Simulation summary

At the DFT (LDA) level, ordered TaGe0.5Si1.5 (C2, monoclinic) shows a near-Fermi-level density of states (DOS, window half-width ≈ 0.2 eV) of 0.334 states/eV per atom.
At the DFT (LDA) level, GaZn (P4/mmm, tetragonal) shows a near-Fermi-level density of states (DOS, window half-width ≈ 0.2 eV) of 0.373 states/eV per atom.
According to revPBE, Cs2InTiH6 (Fm-3m, cubic) has a near-Fermi-level density of states (DOS, window half-width ≈ 0.2 eV) of 0.659 states/eV per atom, a spin polarization near the Fermi level of 100 % and a largest single-site spin moment (m_max) of 0.682 Bohr magnetons.
At the DFT-PBEsol level, PtNi3Al4 (P4/mmm, tetragonal) shows a near-Fermi-level density of states (DOS, window half-width ≈ 0.2 eV) of 0.396 states/eV per atom.